Ba3FeTaNbO9 in P3m1 / AM05 (remark: doubtful: it includes the strain energy of another functional's geometry) / ΔH_mix relative to Ba₃FeTa₂O₉ (P3̄m1) and Ba₃FeNb₂O₉ (P3̄m1) -31.40 meV per atom